Simulation summary

| compound | symmetry | system | observed | method | remark | ionisation energy [eV] |
|---|---|---|---|---|---|---|
| Mg3WN4 | Pmn21 | (010) surface | - | r²SCAN | - | 4.78 |
| zinc blende HgTe(100) surface | - | - | HgTe (F-43m): ionisation energy 5.5 eV (photoelectric threshold) | r2SCAN+rVV10 | - | 5.11 |
| Tm₂MgTiO₆(111) surface | P2₁/c | - | - | r²SCAN | 4f levels left out | 6.70 |
| K3BP2 | C2/c | (11-1) surface | - | r²SCAN | - | 3.17 |
| CdSiN2 | Pna21 | (100) surface | - | r²SCAN | - | 5.21 |
| In₂ThSe₃(10-2) surface | P2₁/m | - | - | r2SCAN+rVV10 | - | 4.83 |
| PtS(121) surface | P4₂/m | - | - | r²SCAN | - | 5.61 |
| Sr₃Ga₂O₆(001) surface | I4/mmm | - | - | r2SCAN+rVV10 | - | 4.32 |
| Sc₃CrO₆(21-34) surface | R-3 | - | - | r2SCAN+U | - | 4.61 |
| InAlO₃(10-10) surface | P6₃/mmc | - | - | r2SCAN+rVV10 | - | 5.78 |
| byströmite (MgSb₂O₆) | - | (110) surface plane | - | r²SCAN | - | 7.68 |
| Ba₃Si₂As₄(001) surface | C2/c | - | - | r²SCAN | - | 3.88 |